Simulation summary

vdW-DF-C09 gives the (010) face of LaY$_{2}$ScO$_{6}$ [No. 8] (3.7 Å slab) (remark: doubtful: it includes the strain energy of another functional's geometry) a specific surface energy of 1.2 J m⁻².